DFT results

Compound & Symmetry & System & Functional & Remark & Isotropic ²⁹Si hyperfine parameter A$_{iso}$ [MHz] & ²⁹Si anisotropic HFCC A$_{aniso}$ (A∥ = A$_{iso}$ + 2A_aniso) [MHz] \\
\hline
4H-carborundum & - & B–F defect pair (B$_\text{Si}$–F$_\text{C}$), 4H polytype, charge +1, spin 1/2, on the hexagonal site of Si and the quasi-cubic site of C, about C1 symmetry, nucleus: Si with 3 C at 1.84 to 1.85 Å, with the most spin & r²SCAN on HSE06 geometries & this charge is never the stable one; the isotropic part lacks core polarization & -323 & -59.4 \\
diamond cubic Si & Fd-3m & Bi on Si's site next to interstitial Si, charge 0, spin 1/2, about Cs symmetry, nucleus: Si with 4 Si at 2.33 to 2.37 Å, 5.27 Å from the atom with the most spin, mean of 2 alike & r²SCAN on HSE06 geometries & the isotropic part lacks core polarization & -23.2 & -1.57 \\